Calculated properties

At the r2SCAN+rVV10//rev-vdW-DF2 level, Ru(CO)5 adsorbed on Ru(0001) precovered with 3.8 CO per nm² (1.59 nm² cell) (remark: the same calculation in rev-vdW-DF2 missed its lab check on clean surfaces; a ligand is bound by another atom than usual; it may split as it lands) shows an adsorption energy (negative if bound) of -4.94 eV.